Formula, System, Method, Remark, Total energy difference with respect to the Pca2_1 ferroelectric film [meV per formula unit]
"titanium-doped HfO2, antipolar orthorhombic phase (Pbca), dopant concentration 6.25% of cation sites", "clamped to the polar phase's (111) plane at +1% biaxial strain, in its own lowest orientation, one quasi-random Hf30Ti2O64 cell", r2SCAN+rVV10, not checked against measurements, -9.2
ZrO2 (polar orthorhombic Pca2₁) doped with Y on 6.25% of the cation sublattice and charge-balanced by vacancies on 1.56% of O sites, "clamped to the polar phase's (111) plane at -3% biaxial strain, in its own lowest orientation, one quasi-random Zr30Y2O63 cell", r2SCAN+rVV10, not checked against measurements, -1.1
ZrO2 (polar orthorhombic Pca2₁) doped with Sc on 6.25% of the cation sublattice and charge-balanced by vacancies on 1.56% of O sites, "clamped to the polar phase's (001) plane at 0% biaxial strain, in its own lowest orientation, one quasi-random Zr30Sc2O63 cell", LDA, not checked against measurements, 0.0
tetragonal (P42/nmc) HfO2 with Mg on 3.12% of the cation sites and compensating vacancies on 1.56% of the O sites, "clamped to the polar phase's (111) plane at -1% biaxial strain, in its own lowest orientation, one quasi-random Hf31MgO63 cell", r2SCAN+rVV10, "this method missed its lab check; the tetragonal cell is distorted, and is tetragonal only on average", 50.0
P21/c phase of ZrO2, "clamped to the polar phase's (111) plane at 0% biaxial strain, in its own lowest orientation", LDA, not checked against measurements; the monoclinic phase is strongly distorted, 58.0
"tetragonal (P42/nmc) phase of Hf0.5Zr0.5O2 doped with Gd on 6.25% of cation sites, with 1.56% of the O sites vacant for charge compensation", "clamped to the polar phase's (001) plane at -1% biaxial strain, in its own lowest orientation, one quasi-random Hf15Zr15Gd2O63 cell", LDA, "the same calculation in r2SCAN+rVV10 missed its lab check; the tetragonal cell is distorted, and is tetragonal only on average", 3.5
monoclinic P21/c ZrO2 doped with 6.25% Ge on the cation sites, "clamped to the polar phase's (001) plane at -3% biaxial strain, in its own lowest orientation, one quasi-random Zr30Ge2O64 cell", LDA, not checked against measurements, -41.9
"HfO2, orthorhombic, space group Pbcn (No. 60)", "clamped to the polar phase's (111) plane at +3% biaxial strain, in its own lowest orientation", LDA, not checked against measurements, 74.6
"cerium-doped ZrO2, antipolar orthorhombic phase (Pbca), dopant concentration 6.25% of cation sites", "clamped to the polar phase's (001) plane at +1% biaxial strain, in its own lowest orientation, one quasi-random Zr30Ce2O64 cell", HSE06 on r2SCAN+rVV10 geometries, not checked against measurements, -3.3
Ce-doped tetragonal Hf0.5Zr0.5O2 (P42/nmc) with 6.25% of the cation sites substituted, "clamped to the polar phase's (111) plane at -1% biaxial strain, in its own lowest orientation, one quasi-random Hf15Zr15Ce2O64 cell", PBEsol, the same calculation in r2SCAN+rVV10 missed its lab check, 34.0
"Ga:Hf0.5Zr0.5O2 in the antipolar Pbca phase, 6.25 cation% Ga, with compensating V_O on 1.56% of O sites", "clamped to the polar phase's (111) plane at -1% biaxial strain, in its own lowest orientation, one quasi-random Hf15Zr15Ga2O63 cell", HSE06 on r2SCAN+rVV10 geometries, not checked against measurements, 2.6
Sr-doped monoclinic ZrO2 (P21/c) with Sr on 3.12% of cation sites and charge-compensating vacancies on 1.56% of O sites, "clamped to the polar phase's (001) plane at -2% biaxial strain, in its own lowest orientation, one quasi-random Zr31SrO63 cell", PBEsol, not checked against measurements, -27.6
polar orthorhombic (Pca21) Hf0.5Zr0.5O2 with Ti on 6.25% of the cation sites, "clamped to the polar phase's (001) plane at +1% biaxial strain, in its own lowest orientation, one quasi-random Hf15Zr15Ti2O64 cell", r2SCAN+rVV10, not checked against measurements, -4.6
"tetragonal (P42/nmc) phase of HfO2 doped with Sr on 3.12% of cation sites, with 1.56% of the O sites vacant for charge compensation", "clamped to the polar phase's (111) plane at +3% biaxial strain, in its own lowest orientation, one quasi-random Hf31SrO63 cell", LDA, "the same calculation in r2SCAN+rVV10 missed its lab check; the tetragonal cell is distorted, and is tetragonal only on average", 7.3
monoclinic (P21/c) ZrO2 with Ba on 3.12% of the cation sites and compensating vacancies on 1.56% of the O sites, "clamped to the polar phase's (001) plane at +2% biaxial strain, in its own lowest orientation, one quasi-random Zr31BaO63 cell", PBEsol, not checked against measurements, -61.1
P21/c phase of Hf0.5Zr0.5O2, "clamped to the polar phase's (111) plane at -2% biaxial strain, in its own lowest orientation, one quasi-random Hf16Zr16O64 cell", LDA, not checked against measurements; the monoclinic phase is strongly distorted, 18.6
monoclinic (P21/c) HfO2 with Ba on 3.12% of the cation sites and compensating vacancies on 1.56% of the O sites, "clamped to the polar phase's (001) plane at 0% biaxial strain, in its own lowest orientation, one quasi-random Hf31BaO63 cell", r2SCAN, not checked against measurements, -37.8
Mg-doped monoclinic Hf0.5Zr0.5O2 (P21/c) with Mg on 3.12% of cation sites and charge-compensating vacancies on 1.56% of O sites, "clamped to the polar phase's (001) plane at -2% biaxial strain, in its own lowest orientation, one quasi-random Zr16Hf15MgO63 cell", r2SCAN, not checked against measurements, -41.9
"La:Hf0.5Zr0.5O2 in the antipolar Pbca phase, 6.25 cation% La, with compensating V_O on 1.56% of O sites", "clamped to the polar phase's (111) plane at +1% biaxial strain, in its own lowest orientation, one quasi-random Hf15Zr15La2O63 cell", LDA, not checked against measurements, -10.6
monoclinic P21/c ZrO2 doped with 6.25% Ti on the cation sites, "clamped to the polar phase's (001) plane at +2% biaxial strain, in its own lowest orientation, one quasi-random Zr30Ti2O64 cell", r2SCAN+rVV10, not checked against measurements, -62.1
antipolar orthorhombic (Pbca) Hf0.5Zr0.5O2 with Ge on 6.25% of the cation sites, "clamped to the polar phase's (111) plane at +1% biaxial strain, in its own lowest orientation, one quasi-random Hf15Zr15Ge2O64 cell", r2SCAN, not checked against measurements, 36.3
Ca-doped monoclinic Hf0.5Zr0.5O2 (P21/c) with Ca on 3.12% of cation sites and charge-compensating vacancies on 1.56% of O sites, "clamped to the polar phase's (001) plane at +2% biaxial strain, in its own lowest orientation, one quasi-random Zr16Hf15CaO63 cell", r2SCAN+rVV10, not checked against measurements, -63.5
monoclinic P21/c Hf0.5Zr0.5O2 doped with 6.25% Si on the cation sites, "clamped to the polar phase's (111) plane at -2% biaxial strain, in its own lowest orientation, one quasi-random Hf15Zr15Si2O64 cell", r2SCAN+rVV10, not checked against measurements; the monoclinic phase is strongly distorted, -25.0
"tetragonal (P42/nmc) phase of HfO2 doped with Ca on 3.12% of cation sites, with 1.56% of the O sites vacant for charge compensation", "clamped to the polar phase's (001) plane at 0% biaxial strain, in its own lowest orientation, one quasi-random Hf31CaO63 cell", r2SCAN+rVV10, this method missed its lab check, 64.5